Calculations on Br migration by the interstitial mechanism in NiSi (Pnma) (at rest Br takes a site of Si and pushes that atom out) with RPBE on rescaled r2SCAN geometries (remark: not checked against measurements; the small cell strains the interstitial, raising its energy; the small cell strains the saddle, raising its energy; reaching this path from the most stable site may cost more) yield a migration barrier for diffusion along [010] (without zero-point energy) of 1.89 eV and a migration barrier for diffusion along [010] (with zero-point energy from r2SCAN) of 1.89 eV.
Calculations on Ta(CH3)2(NH)Cl adsorbed on N-terminated ε-TaN(10-11) with r2SCAN+rVV10//rev-vdW-DF2 (remark: the same calculation in rev-vdW-DF2 missed its lab check; some starts fell apart, so it may be short-lived) yield a formation energy (against Ta(s), CH4(g), HCl(g), NH3(g) and H2(g)) of -3.93 eV.
With r2SCAN, we obtain for P on Si's site with added H near the interface of nitrided SiO2 on 4H-SiC(11-20) (2.2 Å into the 4H-SiC from interface 1) (remark: one site in one model; its depth differs with its charge; not checked against measurements) a binding energy (positive if bound) relative to interstitial H 6.8 Å into the 4H-SiC (Fermi level at the VBM of 4H-SiC) of 1.66 eV, a binding energy (positive if bound) relative to interstitial H 6.8 Å into the 4H-SiC (Fermi level at mid-gap of 4H-SiC) of 1.66 eV and a binding energy (positive if bound) relative to interstitial H 6.8 Å into the 4H-SiC (Fermi level at the CBM of 4H-SiC) of 0.89 eV.
Calculations on a substitutional Co impurity at the B site in boron nitride (F-43m, No. 216) (charge q = 0, 2S = 2) with HSE06 (partly with r2SCAN force constants) + T-matrix (remark: not checked against measurements; leaves out scattering by the defect's spin or reorientation; rough, as its electronic state depends on the k-points; the force constants are rough) yield a lowest resonant phonon-scattering frequency (sharp or broad, from the scattering phase shifts) of 5.6 THz.
Calculations on the reaction O-H* + Si(NMe2)4 → O-Si(NMe2)3* + HNMe2 (first ligand exchange) on hydroxylated α-Al2O3(0001) surface bearing 15.3 bridging OH per nm² (A_cell = 1.37 nm²) with r2SCAN+rVV10 yield a zero-point correction to the activation barrier (from the adsorbed state) of 0.02 eV, a zero-point correction to the transition-state energy (relative to the separated reactants) of 0.01 eV, a zero-point correction to the adsorption energy before reaction of 0.00 eV and a zero-point correction to the reaction energy (from the separated reactants to the separated products) of -0.05 eV.
With r2SCAN, we obtain for a Ga atom (bonded to 4 O at 1.81 to 1.90 Å) in amorphous Ga-Zn mixed oxide with a molar Ga-to-Zn ratio of 5:1 (non-defective cell, melt-quench realization 4) (remark: such values missed their lab check; a learned potential made the glass) a quadrupole coupling C_Q of ⁷¹Ga of -19.1 MHz and a field-gradient asymmetry η of 0.44.
With r2SCAN+rVV10, we obtain for the band of the bend of NH bonded to Mo and N (mixed with the motion of the slab's own bonds; the lower in wavenumber of 2 such; 2 modes per cell) at the reacting site after the step N-MoF5* + N2H4 → N-MoF4(NHNH2)* + HF (earlier: MoF6 binds at N-H and loses F as HF; one surface proton had also moved) on β-Si3N4(0001) with 6.0 NH2/nm² and 6.0 NH/nm² (1.5 nm² per periodic cell) (remark: not checked against measurements; the product may have lower forms; less sure, as it couples to atoms that were held) an infrared intensity (per cell, field normal to the surface) of 28 km/mol.
With optB88-vdW//rev-vdW-DF2, we obtain for the ALD surface step N2H4* + F* → NH2NH* + HF* on Ru(0001) with 11.8 nm⁻² of preadsorbed F (slab cell with a surface area of 1.02 nm²) (remark: the same calculation in rev-vdW-DF2 missed its lab check on clean surfaces' barriers; it binds differently on the clean surface) an energy of the transition state less that on the clean surface, both relative to the gas of 0.27 eV.
Calculations on a pair made of a substitutional Sn impurity at the Hf site and a substitutional C impurity at the O site in monoclinic hafnium oxide (P21/c, No. 14) (charge -1, spin 1/2, on the O site with 4 Hf at a mean 2.20 Å, about C1 symmetry, nucleus: O with 4 Hf at 2.14 to 2.23 Å, 2.73 Å from the atom with the most spin) with PBEsol on HSE06 geometries (remark: this charge is never the stable one) yield an isotropic ¹⁷O hyperfine coupling a of -5.51 MHz, an axial ¹⁷O hyperfine coupling b (A∥ = a + 2b) of -4.49 MHz, a quadrupole coupling eQVzz/h of ¹⁷O of -0.72 MHz and a net spin on the atom (in its Voronoi cell) of 0.029 electrons.
Calculations on an O atom (bonded to 3 In; 3.91 Å from the defect) at an O vacancy (charge +2; the missing O was bonded to 2 In and 2 Zn; nearest metals Zn at 2.1 Å, In at 2.2 Å, In at 2.4 Å, Zn at 3.1 Å and In at 3.8 Å) in amorphous multicomponent oxide with In, Ga and Zn cations in a mole ratio of 3:1:1 with HSE06 on r2SCAN geometries (remark: such values missed their lab check; a learned potential made the glass) yield a quadrupole coupling C_Q of ¹⁷O of 5.36 MHz.
With PBE0-D3(BJ) on r2SCAN+rVV10 geometries, we obtain for the reaction As-As + HF → As-F + H-As of one molecule with one As-As bond in amorphous As2Se3 (at one 2.51 Å bond picked as typical, with the attacked As bonded to 2 Se and 1 As, and the leaving As to 2 Se and 1 As at angles of 94° and 101° to the bond) (remark: a learned potential made the glass) a computed gap of the cell at Γ (before the molecule comes) of 2.40 eV, a computed gap of the cell at Γ (with the molecule beside it, before it reacts) of 2.34 eV and a computed gap of the cell at Γ (in the product) of 2.23 eV.
With TASK, we obtain for W on Si's site near the interface of SiO2 on Si(001) (model 3) (1.4 Å into the amorphous SiO2 from interface 2, at a site bonded to 4 O) (remark: one site in one model; the same calculation in HSE06 missed its lab check) a transition level above valence band of Si (+1/0) of 0.13 eV.
With RPBE//r2SCAN+rVV10, we obtain for S-adsorbed Rh(100) (θ = 7.0 S/nm², initially adsorbate-free surface) (1.15 nm² slab cell) (remark: its electronic state is in doubt; r2SCAN+rVV10 missed its lab check on level shifts; r2SCAN+rVV10's magnetism here may be an artefact) a work function of 4.94 eV and a change in work function from the unmodified surface of 0.02 eV.
Calculations on the band of the Si-N stretch of N bonded to two C and Si (mixed with the symmetric N-C stretch of CH3 bonded to N; one mode per cell) at the reacting site after the step HfCp(NMe2)3 → Hf(C5H5)(NMe2)2* + NMe2* on unpassivated Si(100) reconstructed into asymmetric dimers with p(2×2) periodicity (1.2 nm² per periodic cell) with rev-vdW-DF2 (remark: the product may have lower forms) yield a harmonic wavenumber of 632 cm-1.
Calculations on silicon on the gallium site near the interface of a-Al2O3 on a-InGaZnO4 (within a-InGaZnO4, 0.3 Å beyond interface 2, first shell of 5 O) with r2SCAN (remark: one site in one model; the glass itself may hold the carrier; involves a charge at which the stack's own anions bond to each other; not converged with the cell's size; an unsure charge correction; the same calculation in HSE06 missed its lab check) yield a transition level above valence band of amorphous InGaZnO4 (+3/+1) of 0.19 eV.
With RPBE on rescaled rev-vdW-DF2 geometries, we obtain for outward diffusion of O at the Si/Ti-terminated Ti5Si3(0001) surface (the most weakly bound atom of an adsorbed layer of 10.4 O atoms/nm² (5 per cell), with the others left on the surface, from its most stable site 2.15 to 4.3 Å deep to that up to 2.15 Å deep) (remark: not checked against measurements) an overall barrier (without zero-point energy) of 2.48 eV.
With LDA + Landauer transport, we obtain for the L10 TiAl(101) / 7 atomic planes of N-terminated rock-salt TiN(111) / L10 TiAl(101) junction (in bottom-up order, commensurate supercell of 2:4:2 surface cells, at most 4% strain, no twist between close-packed rows, electrodes mutually aligned) (remark: the same calculation in r2SCAN missed its lab check on sharp joins of pure metals; an idealized interface; its magnetic state is unsure) a specific resistance of 2.07 fΩ m², a mean electron reflection probability of 64.4 % and a Landauer conductance per area of 0.3115 ×10¹⁵ S/m².
With r2SCAN+rVV10, we obtain for a ferroelectric Pca2_1 HfO2(001) film sandwiched between Mo(110) electrodes under short-circuit conditions (8 cation planes thick, bcc Mo strained to fit the film, abrupt single-domain model, polarization counted from cubic fluorite, with 1 O added for each outermost cation at its top interface, polarized toward the top interface) (remark: the same calculation in HSE06 missed its lab check) an electron barrier (interface that the polarization points away from) of 1.87 eV, an electron barrier (interface that the polarization points toward) of 1.91 eV, a hole barrier (interface that the polarization points away from) of 3.08 eV and a hole barrier (interface that the polarization points toward) of 3.04 eV.
With ωB97M-V/SMD//B3LYP-D4 with no outer waters, we obtain for the aqueous conversion of [Zr(C6H5O)(OH)(H2O)6]²⁺ (dodecahedral, singlet, ligand bound by 1 phenolic O) to [Zr(C6H5O)(OH)(H2O)5]²⁺ (pentagonal bipyramidal, singlet, ligand bound by 1 phenolic O) (balanced by liquid water; ligand, in any protonation state: phenolate) (remark: not checked against measurements) a standard Gibbs energy change at 25 °C of 11.9 kJ/mol.
With r2SCAN with half a core hole, we obtain for an O atom (neighbours Zn at 1.89 Å (which has 4 O), Zn at 1.93 Å (4 O), Zn at 2.09 Å (4 O), In at 2.11 Å (5 O)) in amorphous In-Zn oxide (In:Zn = 1:3) (defect-free, quenched sample 6, 1 eV broadening, energy scale calibrated to ZnO's measured peak) (remark: not checked against measurements; a learned potential made the glass) a peak cross-section of the O K-edge absorption (1st of 4 peaks) of 0.91 Mb, a peak cross-section of the O K-edge absorption (2nd of 4 peaks) of 1.02 Mb, a peak cross-section of the O K-edge absorption (3rd of 4 peaks) of 0.68 Mb and a peak cross-section of the O K-edge absorption (4th of 4 peaks) of 0.50 Mb.
Calculations on Al substituting for Co at the coincidence interface of B20 CoSi(001) with N-terminated TiN(111) (one solute atom per 1.15 nm², matched at 6:15 surface cells, rotated by 0°, TiN strained by 1.5% and -2.4%) with r2SCAN (remark: this method missed its lab check; an idealized interface, with no sites tried inside the TiN; r2SCAN probably overstates its magnetism; may not be fully relaxed; the host has moments that may be an artifact; the interface was relaxed in a higher electronic state) yield a Rice-Wang change in the work of separation per solute atom (negative if embrittling) (solute on the CoSi fracture surface) of 0.80 eV and a change in the work of separation per area (solute on the CoSi fracture surface) of 0.11 J/m².
With PBE0-D3(BJ)//ωB97X-D3(BJ), we obtain for the gas-phase dissociative electron attachment e⁻ + SbMe2(NHtBu) → SbMe(NHtBu) + CH3⁻ (remark: not checked against measurements) a thermochemical threshold energy at 0 K of 2.45 eV.
With ωB97X-D3(BJ), we obtain for the gas-phase reaction Ir(hfac)(CO)2 + HI → IrH(hfac)I(CO)2 (hfac: hexafluoroacetylacetonate) a Hirshfeld charge on the Ir in the first reactant of 0.10 e, a I-H distance (reacting bond in the second reactant) of 1.61 Å, a I-H Mayer bond order (reacting bond in the second reactant) of 0.99 and a Hirshfeld charge on the I in the second reactant of -0.06 e.
Calculations on Ge at the coincidence interface of Ir(111) with O-terminated α-quartz SiO2(0001) (substituting for Ir 0.3 Å from the interface plane, one solute atom per 0.83 nm², matched at 13:4 surface cells, rotated by 13.9°, SiO2 strained by -0.4% and -0.4%) with r2SCAN (remark: not checked against measurements; an idealized interface, with no sites tried inside the SiO2; the partner has distorted; may depend strongly on the coverage) yield a segregation energy from a substitutional site in bulk Ir (negative if bound) of -1.31 eV.
Calculations on bismuth interstitial in amorphous W50Si20N30 (relaxed from the largest voids, site-averaged) with PBEsol on r2SCAN geometries (remark: the same calculation in r2SCAN missed its lab check; a learned potential made the glass; other atoms move most in some hops; some hops don't start from their lowest state; some hops end in hardly any well; single hops understate the barrier to diffusion) yield a barrier of the easiest single hop of 2.77 eV and a solution energy at the easiest hop's saddle (against bulk Bi) of 4.50 eV.
Calculations on a Zn atom (bonded to 4 O at 1.94 to 2.02 Å) in amorphous In-Ga-Zn oxide (In:Ga:Zn = 1:3:6) (defect-free, quenched sample 5) with r2SCAN (remark: such values missed their lab check; a learned potential made the glass) yield a quadrupole coupling C_Q of ⁶⁷Zn of 18.3 MHz and a field-gradient asymmetry η of 0.39.
With r2SCAN, we obtain for a Ga atom (neighbours O at 1.85, 1.87, 1.93 and 2.02 Å; H at 1.72 Å; nearest metal Ga at 2.89 Å; 1.72 Å from the defect) at interstitial H (charge -1; as H on metal; nearest metals Ga at 1.7 Å, In at 1.9 Å, Ga at 3.0 Å, Ga at 3.3 Å and In at 3.3 Å) in amorphous In-Ga mixed oxide with a molar In-to-Ga ratio of 1:2 (remark: such values missed their lab check; a learned potential made the glass; usually not the lowest form at this charge) a quadrupole coupling C_Q of ⁷¹Ga of -11.4 MHz and a field-gradient asymmetry η of 0.11.
With optB86b-vdW on r2SCAN geometries, we obtain for Ga diffusing by the vacancy mechanism in tantalum diboride (P6/mmm, No. 191) (occupying the Ta lattice site, associated with a missing Ta atom) (remark: the same calculation in r2SCAN missed its lab check) an activation energy of diffusion at a fixed vacancy concentration of 4.21 eV.
With HSE06 on r2SCAN+rVV10 geometries, we obtain for ZB BeO containing 50% zinc (cation basis) (fully relaxed, single Be24Zn24O48 SQS) (remark: this method missed its lab check) a computed band gap (counting any defect levels) of 4.28 eV.
With PBE0-D3(BJ)//ωB97X-D3(BJ), we obtain for the metathesis reaction TiBr4 + Ga(CH3)3 → Ti(CH3)Br3 + Ga(CH3)2Br in the gas phase (remark: not checked against measurements) a transition-state enthalpy at 298 K (relative to the separated reactants, singlet path, step 1 of 2) of -3.8 kJ/mol.
With DD-r2SCAN, we obtain for a pair made of a substitutional Al impurity at the Si site and a substitutional Al impurity at the Si site in disilicon dinitride oxide (Cmc21, No. 36) (minimum-energy configuration at every charge state) (remark: the supercell may bias an open shell's anisotropy; not checked against measurements) a slope of the formation energy with tensile biaxial strain in the (001) plane (charge -1, Fermi level at the valence band top) of -222 meV/% and a slope of the formation energy with tensile strain under uniaxial stress along [100] (charge -1, Fermi level at the valence band top) of -122 meV/%.
With rev-vdW-DF2, we obtain for an ordered monolayer of the sulfonic acid C10H5F17O3S (R-SO3H → RSO3* + H*, R = 1H,1H,2H,2H-perfluorodecyl, H* on a surface anion) on uncovered (110) surface of TiO2 with the rutile structure (surface density 2.61 molecules per nm², 1 in each cell) (remark: not checked against measurements; sensitive to the slab's thickness) a reaction energy per molecule (from the uncoated surface and the gas, negative if favourable) of -2.83 eV and a reaction energy per area (from the uncoated surface and the gas, negative if favourable) of -7.4 eV/nm².